Within DFT-r2SCAN, VCrMnGe (F-43m) (remark: doubtful) is found to have a volume of 12.4 Å³ per atom.